First-principles data

According to PET-MAD-S 1.6 (machine-learned potential), In6PAs2Sb3 (Pm) has a formation energy of -0.28 eV/atom. According to PBEsol, Li₂Ca₄ZnCd (R3̄m, #166) has a formation energy of -0.14 eV/atom. According to r2SCAN, MgSn2O4 (C2/m) (remark: doubtful: it includes the strain energy of another functional's geometry) has a formation energy of -1.92 eV/atom. According to PBE, Li₂BiNbO₆ (Amm2, #38) has a formation energy of -1.72 eV/atom. At the PBEsol level, TaVN2 (Pmm2) (remark: doubtful: it includes the strain energy of another functional's geometry) shows a formation energy of -1.32 eV/atom. At the PBE level, Ba₂BiTaO₆ (R3̄, #148) shows a formation energy of -2.51 eV/atom. At the PBE level, ScRh₃Co₃P₄ (P6̄m2, #187) shows a formation energy of -0.79 eV/atom. At the LAK level, Pb₂ZrNbO₆ (P4mm, #99) (remark: doubtful: it includes the strain energy of another functional's geometry) shows a formation energy of -2.53 eV/atom. At the PBE level, La₂NiLiSb₄ (P4̄m2, #115) shows a formation energy of -0.83 eV/atom. According to MACE-MPA-0 (machine-learned potential), CsRu₂O₆ (Fd3̄m, #227) has a formation energy of -1.22 eV/atom. At the SevenNet-0 (machine-learned potential) level, Lu₃PbS₄ (Pm3̄m, #221) shows a formation energy of -1.42 eV/atom. According to PBEsol, CaPbZrTiO6 (Amm2) has a formation energy of -2.88 eV/atom. According to PW91, Si₂GeO₆ (C222, #21) (remark: doubtful: it includes the strain energy of another functional's geometry) has a formation energy of -2.32 eV/atom. According to SevenNet-l3i5 (machine-learned potential), Ti3Nb3Al2C4 (P-3m1) has a formation energy of -0.73 eV/atom. At the MS2 level, SrPd₂BiP (I4mm, #107) (remark: doubtful: it includes the strain energy of another functional's geometry) shows a formation energy of -0.62 eV/atom. At the PET-MAD-S 1.6 (machine-learned potential) level, Ga₂AlAs₂Sb (Cm, #8) shows a formation energy of -0.39 eV/atom.